| crystal | system | method | remark | quadrupole coupling C_Q of ¹⁷O [MHz] | field-gradient asymmetry η |
|---|---|---|---|---|---|
| non-crystalline InGaZnO4 | O atom (bonded to 1 In, 1 Ga and 2 Zn; 2.90 Å from the defect) (the higher in coupling of 2 such) at interstitial H (charge -1; as H on metal; nearest metals Zn at 1.7 Å, Zn at 1.7 Å, Zn at 2.6 Å, Zn at 2.8 Å and Zn at 3.3 Å) | r²SCAN | such values missed their lab check; a learned potential made the glass; usually not the lowest form at this charge; includes a lasting rearrangement of the glass | 1.24 | 0.66 |